Formula & Symmetry & Case & Method & Remark & Result \\
\hline
karrooite (MgTi2O5) & Cmcm & C substituting for O (next to 2 Mg and 2 Ti), 1 in 30 & r2SCAN+rVV10 & - & total spin moment per cell 2 μ_B; largest local spin magnetic moment μ$_{spin}$ 1.120 μ_B \\
ScAl$_2$GaO$_6$ & R3 & $\mathrm{Ge_{Al}}$ (site 2 of 2), 1 of 8 replaced & DFT-r2SCAN & - & total spin moment per cell 0.999 μ_B; largest local spin magnetic moment μ$_{spin}$ 0.333 μ_B \\
AlLa$_3$MnS$_7$ & #173 & Y-on-La substitution, 1 out of 6 & r2SCAN+rVV10 & not the ground state & total spin moment per cell 10 μ_B; largest local spin magnetic moment μ$_{spin}$ 4.284 μ_B \\
In7NP6 & Imm2 & neutral In vacancy (site 4 of 4), 28-atom cell & DFT (LDA) & - & total spin moment per cell 0.948 μ_B; largest local spin magnetic moment μ$_{spin}$ 0.296 μ_B \\
6H-perovskite Ba$_3$LaRu$_2$O$_9$ & - & $\mathrm{Rh_{Ru}}$, 1 of 4 replaced & DFT-r2SCAN & doubtful: the cells may be in different spin or electronic states, so their differences needn't come from the stated change & total spin moment per cell 7 μ_B; largest local spin magnetic moment μ$_{spin}$ 1.485 μ_B \\
thortveitite (Sc2Si2O7) & C2/m & Br substituting for O (site 3 of 3), 1 in 21 & DFT-PBEsol & - & total spin moment per cell 0.976 μ_B; largest local spin magnetic moment μ$_{spin}$ 0.190 μ_B \\
Ba3ScTi2O9 & P-3m1 & neutral O vacancy (next to 1 Sc and 1 Ti), 30-atom cell & vdW-DF-C09 & doubtful & total spin moment per cell 0.000 μ_B \\
Na$_2$CaSnBr$_6$ & R3 & neutral $\mathrm{H_{i}}$, 30-atom host supercell & DFT (LDA) & - & total spin moment per cell 1 μ_B; largest local spin magnetic moment μ$_{spin}$ 0.318 μ_B \\
TaCl$_3$Br & Immm & neutral $\mathrm{Br_{i}}$, 30-atom host supercell & r2SCAN+D3(BJ)-ATM & - & total spin moment per cell 1 μ_B; largest local spin magnetic moment μ$_{spin}$ 0.299 μ_B \\
In$_3$Ga$_2$Al$_3$P$_8$ & Pm & neutral $\mathrm{V_{P}}$ (site 4 of 8), 32-atom host supercell & DFT-r2SCAN & doubtful: the moment doesn't fit the electron count, so bands are partly filled on this k-mesh & total spin moment per cell 0.556 μ_B; largest local spin magnetic moment μ$_{spin}$ 0.057 μ_B \\
tetragonal barium tungstate & - & $\mathrm{Cu_{W}}$, 1 of 4 replaced & DFT-PBEsol & - & total spin moment per cell 1 μ_B; largest local spin magnetic moment μ$_{spin}$ 0.277 μ_B \\
germanium disulfide (GeS$_2$) & Fdd2 & $\mathrm{Bi_{Ge}}$ (site 1 of 2), 1 of 12 replaced & N12 & - & total spin moment per cell 1 μ_B; largest local spin magnetic moment μ$_{spin}$ 0.203 μ_B \\
Nb$_3$Sb$_2$Te$_5$ & I$\bar{4}$3m & $\mathrm{Pb_{Sb}}$, 1 of 8 replaced & DFT-PBEsol & doubtful: the moment doesn't fit the electron count, so bands are partly filled on this k-mesh & total spin moment per cell 0.726 μ_B; largest local spin magnetic moment μ$_{spin}$ 0.103 μ_B \\
NbMoCoAl9 & P312 & neutral Nb-on-Al antisite (site 1 of 4), 36-atom cell & DFT-r2SCAN & doubtful & total spin moment per cell 6.321 μ_B \\
MgAg$_2$TiS$_4$ & I$\bar{4}$ & $\mathrm{P_{S}}$, 1 of 16 replaced & TPSS & - & total spin moment per cell 1 μ_B; largest local spin magnetic moment μ$_{spin}$ 0.214 μ_B \\
MoGaO4 & I41md & neutral Ga-on-Mo antisite, 36-atom cell & DFT-r2SCAN & - & total spin moment per cell 2.999 μ_B; largest local spin magnetic moment μ$_{spin}$ 0.603 μ_B \\
cubic scandium oxide & - & $\mathrm{H_{O}}$, 1 of 24 replaced & DFT-r2SCAN & doubtful: the cell isn't fully relaxed & total spin moment per cell 1 μ_B; largest local spin magnetic moment μ$_{spin}$ 0.159 μ_B \\
NpOSe & P4/nmm & S substituting for Se, 1 in 8 & DFT-PBEsol & - & total spin moment per cell 24 μ_B; largest local spin magnetic moment μ$_{spin}$ 2.709 μ_B \\
CsAgTeS3 & P21/c & Cd substituting for Ag, 1 in 4 & DFT-PBEsol & doubtful & total spin moment per cell 1 μ_B \\
KCuS & P63/mmc & neutral K vacancy, 24-atom cell & DFT (LDA) & doubtful & total spin moment per cell 0.002 μ_B; largest local spin magnetic moment μ$_{spin}$ 0.000 μ_B \\
Y2Co2Zn & P4/mbm & Cd substituting for Zn, 1 in 6 & DFT-r2SCAN & doubtful: two programs disagree under PBEsol & total spin moment per cell 11.55 μ_B; largest local spin magnetic moment μ$_{spin}$ 1.562 μ_B \\
BaMnCO$_3$F$_2$ & P6$_3$/m & $\mathrm{H_{O}}$, 1 of 18 replaced & r2SCAN+rVV10 & - & total spin moment per cell 31 μ_B; largest local spin magnetic moment μ$_{spin}$ 4.316 μ_B \\
delafossite copper gallium oxide & R$\bar{3}$m & $\mathrm{Hg_{Ga}}$, 14.3% Hg doping & DFT-PBEsol & - & total spin moment per cell 1 μ_B; largest local spin magnetic moment μ$_{spin}$ 0.110 μ_B \\
ScAu$_3$O$_6$ & P$\bar{1}$ & $\mathrm{Pt_{Au}}$ (site 1 of 3), 1 of 9 replaced & DFT-r2SCAN & - & total spin moment per cell 1 μ_B; largest local spin magnetic moment μ$_{spin}$ 0.407 μ_B \\